Hf4C2SbTe (P-6m2) was studied in DFT-r2SCAN (remark: metallic, and in good metals electrons carry most of the heat), where its electronic heat conductivity λ_e at 300 K by the Wiedemann–Franz–Lorenz law equals 27 W/mK, its B/G equals 1.79, its longitudinal wave velocity equals 4.77 km s⁻¹, its shear-wave speed c_s equals 2.70 km s⁻¹, its average sound velocity equals 3.00 km s⁻¹, its Debye temperature T_D equals 345 K and its minimal lattice thermal conductivity (k_min) equals 0.84 W/mK.
Within r²SCAN+rVV10 shifted to the HSE06 gap, Fr2NaTbBr6 (Fm-3m) (remark: 4f levels left out) is found to have a n_∞ of 1.78, an optical permittivity ε_opt of 3.17, a real refractive index (589 nm) of 1.81, an Abbe's number of 33, a direct absorption onset at α = 1 μm⁻¹ of 5.67 eV and a calculated blueshift of the absorption onset from the bandgap of 0.16 eV.
Fe₉Hf₂La (R-3m, No. 166) was studied in DFT-r2SCAN, where its total DOS at the Fermi energy calculated with SOC equals 0.52 per eV per atom and its atomization energy per atom with SOC equals 4.85 eV per atom.
Within r²SCAN shifted to the HSE06 gap, Na2ZnSiS4 (I-4) is found to have a n_∞ of 2.06, an optical permittivity ε_opt of 4.26, a real refractive index (589 nm) of 2.13, a long-wavelength Δn of 0.044, a double refraction for 589 nm light of 0.044 and an Abbe's number of 22.
Sr2Ni4GeP3 (P4mm) was studied in DFT-r2SCAN, where its DOS at E_F equals 0.60 per eV per atom.
AgAl₂Pd₉ (P4/mmm, No. 123) was studied in DFT-r2SCAN, where its zz component of the Ag electric-field-gradient tensor in its principal axis system equals 1.07 ×10²¹ V/m², its η_Q(Ag) equals 0.00, its zz component of the Al electric-field-gradient tensor in its principal axis system equals -0.24 ×10²¹ V/m², its η_Q(Al) equals 0.00, its absolute value of eQV_zz/h at the aluminum nucleus equals 0.853 MHz and its highest Al NQR frequency equals 0.256 MHz.
Al₂CuRh (P4/mmm, No. 123) was studied in DFT-r2SCAN, where its energy width ΔE of the hyperbolic window equals 0.00 eV and its absorptive part ε_2 of the interband dielectric function averaged from 800 to 2500 nm equals 24.
In₈Pd₃Sr₃ (C2/m, No. 12) was studied in DFT-r2SCAN, where its calculated bandgap equals 0.00 eV.